Computed values

[optB88-vdW] Ga2Nb2Ti (P4/mbm) (remark: doubtful: it includes the strain energy of another functional's geometry): E_form = -0.34 eV/atom